Computed values

SCAN+rVV10 run on RuBiSb (P21/c), (010) surface, 6.8 Å film finished: electron affinity = 4.66 eV
DFT-PBEsol run on triclinic GaCuCl₂I₂ (P1), point defect Te_Cl (site 1 of 2), sublattice concentration 1/12 finished: net spin moment of the cell = 1 μB, largest spin moment on one atom = 0.277 μB
BLYP run on tetragonal MoNb₂Zr (P4/mmm) finished: calculated band gap = 0.00 eV
SevenNet-0 (machine-learned potential) run on K2OsO2F4 (C2/m) finished: volume = 15.8 Å³/atom
rVV10 run on trigonal Ge₂BiInTe₅ (P3m1), point defect Sn_In, sublattice concentration 1/4 finished: density of states within about 0.4 eV of the Fermi level = 0.326 states/eV per atom
DFT (r2SCAN) run on Zr6AuAg (I4/mmm) finished: formation energy = -0.20 eV/atom
DFT-PBEsol run on full-Heusler GaMnCo₂, point defect Ni_Mn, sublattice concentration 1/8 finished: density of states within about 0.4 eV of the Fermi level = 0.727 states/eV per atom, spin polarisation near the Fermi level = 42.18 %, net spin moment of the cell = 31.36 μB, largest spin moment on one atom = 2.670 μB
PBEsol+DMFT run on trigonal NiPd₂Te₆ (P3̄1m), (101̄0) surface plane, t_film = 6.0 Å finished: largest lasting moment of a d shell in the paramagnet = 0.048 μB, largest instantaneous moment of a d shell = 1.025 μB, mass enhancement of the quasiparticles = 1.038